monoclinic Al2 Ga1 Hf2 W1 (C2/m, No. 12), +6.75% shear strain between [001] and [010] by HSE -> density of states within about 0.2 eV of the Fermi level 0.451 states/eV per atom, energy relative to the unstrained cell 24.24 meV/atom, shear stress 6.555 GPa
orthorhombic Cd1 O10 V4 (Amm2, No. 38) by PET-OMat-S (machine-learned potential) -> volume 16 Å³ per atom
RhCo2Ir2Al5 (P4/mmm) by GGA-PBEsol -> lowest optical phonon at the zone centre (negative if imaginary) 77.97 cm⁻¹
tetragonal Co1 Fe2 Mn1 Ni1 (P4mm, No. 99) by PET-OMat-S (machine-learned potential) -> elastic constant C44 101.4 GPa, Poisson's ratio (Hill average) 0.296, longitudinal speed of sound in a polycrystal 4.976 km/s, transverse speed of sound in a polycrystal 2.676 km/s, elastic Debye temperature 397.4 K
tetragonal Co1 Fe2 Pd1 (I4/mmm, No. 139) by GGA-PBEsol -> volume 12 Å³ per atom
cubic Au1 Fe4 Tb1 (F4̄3m, No. 216) by GGA-PBEsol -> density 11.35 g/cm³, mean distance to the nearest neighbour 2.601 Å, lattice constant a 6.972 Å, mean distance from the Fe site to its 6 nearest neighbours 2.465 Å
orthorhombic Co1 Rh1 Ru6 Sc8 (Cmmm, No. 65), +4.5% uniaxial strain along [010], other dimensions held by GGA-PBEsol -> calculated band gap 0.0 eV
tetragonal B2 Mg1 N4 Si1 (I4̄2m, No. 121) by SevenNet-0 (machine-learned potential) -> volume 8 Å³ per atom
tetragonal Ba1 In3 Mg1 (I4̄m2, No. 119), +0.75% uniaxial strain along [100] by BEEF-vdW -> density of states within about 0.2 eV of the Fermi level 0.347 states/eV per atom, energy relative to the unstrained cell 0.258 meV/atom, uniaxial stress, positive in tension 0.364 GPa
alpha-silver gallate by GGA-PBEsol -> shear modulus (Hill average) 49.23 GPa, Young's modulus (Hill average) 133.6 GPa, elastic constant C11 244.3 GPa, elastic constant C12 89.94 GPa, elastic constant C13 84.01 GPa
monoclinic Cu2 S3 Se1 Sn1 Zn1 (Cc, No. 9), +2% biaxial strain in the (001) plane by SG4 -> volume 21 Å³ per atom
rhombohedral Al2 Mg1 O6 Pb1 (R3, No. 146) by r²SCAN -> volume 10 Å³ per atom
rhombohedral Al4 N2 P1 Sb1 (R3m, No. 160) by OFR2 -> density of states within about 0.2 eV of the Fermi level 0.185 states/eV per atom
CdI2-type nickel(IV) oxide, +3% uniaxial strain along [0001], other dimensions held by HSE06+D3 -> calculated smallest direct gap 2.936 eV
TiMnS8 (P422) by MACE-MPA-0 (machine-learned potential) -> energy of formation -0.3 eV per atom
orthorhombic Ca3 Co1 Mn2 P6 Ru3 (F222, No. 22) by TM -> density of states within about 0.4 eV of the Fermi level 0.557 states/eV per atom
monoclinic Al2 Ba1 O6 Zr1 (P2₁/c, No. 14) by GGA-PBEsol -> hole mass (harmonic mean over directions) 1.410 m_e, shear modulus (Hill average) 68.24 GPa, Young's modulus (Hill average) 173.7 GPa, Poisson's ratio (Hill average) 0.273, longitudinal speed of sound in a polycrystal 6.869 km/s
monoclinic Au1 Hf5 (C2/m, No. 12) by HSE (remark: doubtful: it includes the strain energy of another functional's geometry) -> energy of formation -0.1 eV per atom
tetragonal Ge1 Ni1 Ti1 (P4/nmm, No. 129) by r²SCAN -> volume 14 Å³ per atom
tetragonal Mn4 Sc1 Ta1 (P4/mmm, No. 123) by OFR2 (remark: doubtful) -> net moment 0.6 μB per atom
tetragonal Co1 Hf4 P1 (P4/mcc, No. 124), on the lattice of Nb4CoP by GGA-PBEsol -> density of states within about 0.4 eV of the Fermi level 0.818 states/eV per atom
monoclinic Ge5 Nb2 Si1 Ta1 (C2, No. 5), -1.2% biaxial strain in the (001) plane by GGA-PBEsol (remark: doubtful) -> density of states within about 0.2 eV of the Fermi level 0.398 states/eV per atom
rhombohedral Cl6 Fe1 In2 Pb1 (R3̄, No. 148), -0.8% uniaxial strain along [11-20] by PBEsol+SOC -> density of states within about 0.2 eV of the Fermi level 0.752 states/eV per atom, largest spin moment on one atom 3.408 μB, largest orbital moment on one atom, in size 0.236 μB
orthorhombic cadmium diphosphide (Pna2₁, No. 33), +1% biaxial strain in the (100) plane by HSE -> mean electron mass 0.50 electron masses